Simulation summary

crystal, space group, case, theory, remark, result, experimental value
BaO, No. 216, -, r2SCAN meta-GGA, -, shear modulus 9 GPa; Young's modulus 25 GPa, "BaO (rock salt, Fm-3m): shear modulus = 35.37 GPa (298 K, adiabatic, Hill average of single-crystal constants, ultrasonic pulse)"
Sr2CuNi2V3O12, C2/c, -, r2SCAN+U, the magnetic order is undecided, magnetic moment 0.0 μB/atom, -
Cd2Sn3O8, No. 212, -, HSE06 hybrid DFT, -, formation energy -1.5 eV/atom, -
CaCo2O4, No. 10, "(1 0 -1) surface plane, spin-paired calculation", r2SCAN+rVV10, may be polar, surface energy 1.8 J/m2, -